First-principles data

| Formula | Case | Theory | Emission width at 300 K (hole capture at charge -1) [eV] |
|---|---|---|---|
| tetragonal rutile SnO₂ | sodium replacing tin (Na(Sn)) | DD-RSH-CAM | 0.71 |